Computed values

wurtzite GaN in P6$_3$mc, no. 186, Pd$_\text{i}$ center | r2SCAN with HSE06 band edges (remark: a lower state may be missing; less sure for a partly filled d or f shell; the host's gap may be too narrow) | double donor level (+1/+2) above E$_v$ 0.83 eV | double donor level (+1/+2) below E$_c$ 2.39 eV | donor level (0/+1) above E$_v$ 1.20 eV | donor level (0/+1) below E$_c$ 2.01 eV
gaseous SiClBr, name: bromochlorosilylene | ωB97M-V//ωB97X-D3(BJ) | GS spin multiplicity 1
isolated neutral Ar–Ge atom pair, CM-frame energies, classical scattering off the repulsive wall of the lowest electronic state found | scalar-relativistic ωB97M-V (remark: not checked against measurements) | diffusion cross-section Q⁽¹⁾ at E = 100 eV 3.75 Å² | diffusion cross-section Q⁽¹⁾ at E = 300 eV 2.13 Å² | diffusion cross-section Q⁽¹⁾ at E = 1000 eV 1.06 Å² | diffusion cross-section Q⁽¹⁾ at E = 3000 eV 0.514 Å²
one Bi atom on free-standing monolayer 1H-MoS2 with O in place of both S atoms of one column, at the transition state for passing through | r2SCAN+rVV10 | vertical distance from the sheet midplane 0.39 angstrom | net atomic charge of Bi from Bader analysis 0.70 e | local magnetic moment on the Bi atom from Hirshfeld partitioning 0.03 Bohr magnetons | M$_{tot}$ 1 Bohr magnetons | shortest Bi–S interatomic distance 2.44 angstrom | shortest Bi–Mo interatomic distance 2.53 angstrom
gas-phase ligand exchange InCp + AlH3 → InH + AlH2Cp | collision-limit rate theory on CCSD(T)//ωB97X-D3(BJ) (remark: not checked against measurements; no saddle was found, and the real rate may be far lower; one step's saddle wasn't found in DFT) | log10 k$_∞$ at 100 °C (upper limit, k$_∞$ in cm³ molecule⁻¹ s⁻¹) -22.8 | log10 k$_∞$ at 200 °C (upper limit, k$_∞$ in cm³ molecule⁻¹ s⁻¹) -19.8 | log10 k$_∞$ at 300 °C (upper limit, k$_∞$ in cm³ molecule⁻¹ s⁻¹) -17.9 | log10 k$_∞$ at 400 °C (upper limit, k$_∞$ in cm³ molecule⁻¹ s⁻¹) -16.5
monoclinic HfO$_2$ in P2$_1$/c, no. 14, H$_\text{i}$–F$_\text{i}$ center, total magnetic moment 1 μB for q = -1 and 0 μB for q = -2, metastable configuration at q = -1 | HSE06 + one-dimensional multiphonon theory (remark: one charge is never the lowest (negative U); the pair isn't bound at some charges; depends on where the coupling is taken; such values missed their lab check badly, and real capture can be far faster) | σ$_n$ (direct multiphonon, 300 K, q = -1) 1.1e-19 cm² | σ$_n$ (direct multiphonon, 150 K, q = -1) 1.2e-20 cm² | σ$_n$ (direct multiphonon, 450 K, q = -1) 3.2e-19 cm² | electron capture coefficient C$_n$ at room temperature by direct multiphonon capture, initial charge state -1 9.9e-13 cm³/s | activation energy of the electron capture cross-section near 300 K, charge state -1 0.08 eV
SiI2N(C(CH3)(NCH3))(CH3) adsorbed on Si-terminated MnP-type RhSi(011) (axes b < a < c) | rev-vdW-DF2 (remark: some starts fell apart, so it may be short-lived) | net QTAIM charge on the adsorbate -0.18 e | work function change upon adsorption at one adsorbate per 1.58 nm² -0.96 eV | highest-frequency harmonic mode of the adsorbate 3090 cm^-1
amorphous In-Ga-Zn-O (In:Ga:Zn = 1:3:6), O vacancy holding one H (charge 0; as H on metal; the missing O was bonded to 1 Ga and 3 Zn; nearest metals Ga at 1.8 Å, Zn at 1.9 Å, Zn at 2.2 Å, Zn at 2.7 Å and Zn at 3.3 Å) | LAK on r2SCAN geometries (remark: not checked against measurements; a learned potential made the glass; this form is never the stable one in HSE06) | standard deviation σ of the entire In, Ga and H hyperfine pattern in ESR 103.6 mT | rms EPR linewidth ΔB$_{rms}$ (whole pattern, In, Ga and H hyperfine structure, top-contributing nucleus left out) 3.9 mT | normalized participation ratio of the spin density (~150-atom cell) 0.037